DFT results

compound, space group, method, result
titanium gallium carbide Ti₄GaC₂, "Cmcm, orthorhombic", r²SCAN, γ (most stable face and termination) 1.92 J m⁻²; work function of the most stable termination of the lowest-energy surface 4.12 eV
zirconium molybdenum carbide Zr₄MoC₅, "R-3m, rhombohedral", r²SCAN, γ (most stable face and termination) 1.46 J m⁻²; work function of the most stable termination of the lowest-energy surface 3.80 eV
La-Y-Bi compound LaYBi, "I4/mmm, tetragonal", r²SCAN, γ (most stable face and termination) 0.65 J m⁻²
half-Heusler ZrRuSb, -, r²SCAN, γ (most stable face and termination) 0.53 J m⁻²; work function of the most stable termination of the lowest-energy surface 4.11 eV
MoZnAl2, I4/mmm, r²SCAN, γ (most stable face and termination) 1.70 J m⁻²
Ta5W, C2/m, r²SCAN, γ (most stable face and termination) 2.62 J m⁻²; work function of the most stable termination of the lowest-energy surface 4.90 eV
Hf-Re-Ag compound Hf₃Re₂Ag, "P4/mmm, tetragonal", r²SCAN, γ (most stable face and termination) 1.20 J m⁻²; work function of the most stable termination of the lowest-energy surface 4.18 eV
Sc-Mg-Co compound Sc₃MgCo₂, "P4/mmm, tetragonal", r²SCAN, γ (most stable face and termination) 0.92 J m⁻²; work function of the most stable termination of the lowest-energy surface 3.34 eV
ZrMoSi, Pnma, r²SCAN, γ (most stable face and termination) 2.32 J m⁻²
Zr-Fe-Pt compound Zr₄FePt, "I422, tetragonal", r²SCAN, γ (most stable face and termination) 1.81 J m⁻²
Sc-Cu-Ga compound Sc₃CuGa₂, "Cmcm, orthorhombic", r²SCAN, γ (most stable face and termination) 1.11 J m⁻²
uranium ruthenium carbide U₂RuC₂, "I4/mmm, tetragonal", r²SCAN, γ (most stable face and termination) 1.66 J m⁻²; work function of the most stable termination of the lowest-energy surface 2.76 eV
Mn-Al compound MnAl₃, "I4/mmm, tetragonal", r²SCAN, γ (most stable face and termination) 0.92 J m⁻²; work function of the most stable termination of the lowest-energy surface 4.26 eV
zirconium iron silicide Zr₃Fe₂Si₃, "Cmcm, orthorhombic", r²SCAN, γ (most stable face and termination) 1.81 J m⁻²
hexagonal UPt₃, -, r²SCAN, γ (most stable face and termination) 1.38 J m⁻²; work function of the most stable termination of the lowest-energy surface 4.19 eV
Ti₄C₃N, "R-3m, rhombohedral", r²SCAN, γ (most stable face and termination) 1.65 J m⁻²; work function of the most stable termination of the lowest-energy surface 3.88 eV
Li-Cu-Zn compound LiCu₂Zn₂, "I4/mmm, tetragonal", r²SCAN, γ (most stable face and termination) 0.61 J m⁻²; work function of the most stable termination of the lowest-energy surface 3.14 eV
zirconium iron germanide ZrFe₃Ge₂, "P6/mmm, hexagonal", r²SCAN, γ (most stable face and termination) 1.29 J m⁻²; work function of the most stable termination of the lowest-energy surface 4.62 eV
Ta-Nb compound Ta₅Nb₄, "Fmmm, orthorhombic", r²SCAN, γ (most stable face and termination) 2.15 J m⁻²; work function of the most stable termination of the lowest-energy surface 4.59 eV
ordered In₀.₅Al₀.₅O, "R-3m, rhombohedral", r²SCAN, γ (most stable face and termination) 0.56 J m⁻²; work function of the most stable termination of the lowest-energy surface 3.90 eV
Mn-Ni compound Mn₂Ni, "Pnma, orthorhombic", r²SCAN, γ (most stable face and termination) 1.80 J m⁻²; work function of the most stable termination of the lowest-energy surface 4.48 eV
La₄S₃I, "P6₃/mmc, hexagonal", r²SCAN, γ (most stable face and termination) 0.01 J m⁻²; work function of the most stable termination of the lowest-energy surface 3.95 eV
zirconium indium nitride Zr₂InN, "P6₃/mmc, hexagonal", r2SCAN+rVV10, γ (most stable face and termination) 1.72 J m⁻²; work function of the most stable termination of the lowest-energy surface 3.76 eV
Sc-Hf-Os compound ScHfOs₂, "Fm-3m, cubic", r²SCAN, γ (most stable face and termination) 1.53 J m⁻²; work function of the most stable termination of the lowest-energy surface 2.84 eV